Sc6As2S (C2/m, no. 12), (110) surface, 7.0 Å film; DFT (r2SCAN); nearest-neighbor distance averaged over all atoms: 2.616 angstrom; film thickness (nucleus to nucleus): 5.908 angstrom; minimum atomic pair distance r_min: 2.467 angstrom
CaPbSn2S4 (Imma, no. 74); DFT (LDA) (remark: doubtful: it includes the strain energy of another functional's geometry); enthalpy of formation: -1.11 eV/atom
TiSnPtS6 (R3), sheet, 2 layers; DFT (LDA) (remark: doubtful: the cells may differ in a second way, such as a distortion that only some of them made, so their differences needn't come from the stated change); ionization potential: 6.70 eV
LiIrBi2O6 (R3, no. 146), neutral O self-interstitial, 30-atom cell, from the pure elements; hybrid DFT (HSE06) (remark: doubtful: it includes the strain energy of another functional's geometry); defect formation enthalpy ΔHf: 1.67 eV